HSE06 hybrid DFT gives TlBi2Cl7 (P-1, No. 2) a lattice parameter along the a axis of 7.353 Å, a unit-cell parameter b of 8.850 Å and a c-axis length of 11.00 Å.

DFT (PBEsol) predicts that a (110)-oriented HfTaW2Si2 surface (Fmm2, No. 42) (6.5 Å thick film) has an average DOS within approximately ±0.2 eV of the Fermi level of 0.682 states/eV per atom.

DFT-LDA gives a (11-20)-oriented BaGeAs surface (P-6m2, No. 187) (18.3 Å thick film) an electron work function of 3.5 eV.

HISS predicts that Sn substituting for P (site 3 of 3) in Ga6Al2N5P3 (Cm) (1 in 6) (remark: doubtful: the k-mesh, or the interpolation on it, may be too coarse) has an average DOS within approximately ±0.4 eV of the Fermi level of 0.026 states/eV per atom.

B3LYP predicts that Pd substituting for Ca in CaF2 (Fm-3m) (1 in 8) has a computed ε(lowest unoccupied) − ε(highest occupied) of 3.869 eV, a net spin magnetic moment per cell of 2 Bohr magnetons and a largest atomic spin magnetic moment of 1.608 Bohr magnetons.

PET-OMat-S (machine-learned potential) gives C on the N site (C_{N}) in ZnAlNO (Pca21, No. 29) (on 1 of 8 sublattice sites) an energy of substitution of 4.2 eV.

r2SCAN+SOC gives the (010) surface of Ca4AuSnN2 (Amm2) (8.7 Å film) an average DOS within approximately ±0.2 eV of the Fermi level of 0.465 states/eV per atom.

DFT-LDA gives Mn2FeGeN (I4/mcm, No. 140) (remark: doubtful: it includes the strain energy of another functional's geometry) a formation energy of -0.4 eV/atom.

DFT (PBEsol) gives the neutral N vacancy (V_{N}) (next to 2 Al and 3 Mg) in Mg3InAlN4 (Cc, No. 9) (36-atom supercell, referenced to the pure elements) an E_form of 4.3 eV.

r2SCAN meta-GGA predicts that a neutral Ga vacancy in Ca2LaGa6 (P-31m) (54-atom cell, from the pure elements) has an E_form of 2.1 eV.

PET-OMAD-S (machine-learned potential) gives the (100) surface of TiPd2Au4 (C2/m) (13.5 Å film) a surface energy γ of 1.6 J m-2.

MS0 gives a (100)-oriented AlZrTaO6 surface (P42nm, No. 102) (7.0 Å thick film) a conduction band minimum below the vacuum level of 4.3 eV.

PBEsol+U+SOC gives a (100)-oriented GdTiO3 surface (Pnma, No. 62) (5.6 Å thick film) (remark: doubtful: it includes the strain energy of another functional's geometry) a surface energy γ of 1.3 J m-2.

PBEsol+D3(BJ) predicts that a neutral Br antisite on the Pb site (Br_{Pb}) (site 2 of 2) in KNaPb2Br6 (R3, No. 146) (30-atom supercell, referenced to the pure elements) (remark: doubtful: it includes the strain energy of another functional's geometry) has an E_form of 3.2 eV.

WC gives a thin (001)-oriented layer of WAl (thickness ≈ 12 Å, indexed as {100} in the underlying cubic cell, Pt substituted for the outermost Al) an average DOS within approximately ±0.2 eV of the Fermi level of 0.762 states/eV per atom.

r2SCAN meta-GGA gives Ru on the Zn site (Ru_{Zn}) in rock-salt zinc(II) oxide (on 1 of 27 sublattice sites) an energy of substitution of 3.0 eV.

r2SCAN+SOC gives the (100) surface of TiMo6 (Fmmm) (7.8 Å film) (remark: doubtful: it includes the strain energy of another functional's geometry) a surface energy γ of 3.3 J m-2.

r2SCAN+SOC predicts that a neutral Sr interstitial in Sr3Pd4Sb4 (Pmmm) (33-atom cell) has an average DOS within approximately ±0.4 eV of the Fermi level of 0.288 states/eV per atom.

MACE-MPA-0 (machine-learned potential) gives SrCa5Ir2O12 (P1, No. 1) a formation energy of -2.3 eV/atom.

PBEsol+DMFT predicts that Zr3TiN (C2/m, No. 12) has a computed bandgap of 0.0 eV.

r2SCAN meta-GGA predicts that Nb2O2F3 (C2/c) has a minimum atomic pair distance r_min of 1.957 Å.

DFT-LDA gives a (100)-oriented TaFeSi surface (Pnma, No. 62) (12.2 Å thick film) (remark: doubtful: the result may owe much to the strain of another method's geometry) an electron work function of 4.9 eV.

DFT (PBEsol) predicts that YRuO4 (P21/c) (remark: without LO-TO splitting) has a highest-frequency Γ mode without LO–TO splitting of 697 cm-1.

HSE06 hybrid DFT gives Ag substituting for Ca in rock-salt CaO (Fm-3m) (1 in 27) (remark: doubtful: it includes the strain energy of another functional's geometry) an energy of substitution of 6.8 eV.